Crystal  Symmetry  System  Functional  Isomeric shift of Sn referred to CaSnO$_3$ or SnO$_2$ [mm/s]  Electric quadrupole splitting at the tin nucleus [mm/s]  Electric field gradient (EFG) V$_{zz}$ at tin nuclei [×10²¹ V/m²]  EFG asymmetry parameter η at the Sn site
LiCuSnO$_4$  C2/m, no. 12  tin-119 Mössbauer spectra  DFT (r2SCAN)  0.27  1.03  -11.7  0.62
SrCu$_2$Sn$_2$  C2/m, no. 12  tin-119 Mössbauer spectra  DFT (r2SCAN)  1.97  1.91  -20.4  0.91